Ca2Co2Br (P63/mmc) by r2SCAN meta-GGA (remark: the magnetic order is undecided) => net magnetization 0.46 μB/atom
Ti2SiC (P63/mmc), interstitial B by r2SCAN meta-GGA => binding energy for single-B insertion -0.22 eV, relaxation volume of one B interstitial 1.2 Å³, ΔM_tot of the cell on adding one B atom 0.00 μ_B
Ag1 Cd1 Cu1 S4 Si1 (No. 7) by r2SCAN meta-GGA => crystallographic density Dx 4.44 g/cc, energy above the convex hull of competing phases 4 meV atom⁻¹, energy of cohesion 3.64 eV/atom
Cd2 In1 Li1 S4 (No. 8) by r2SCAN+rVV10 => crystallographic density Dx 4.14 g/cc, energy above the convex hull of competing phases 21 meV atom⁻¹, energy of cohesion 3.33 eV/atom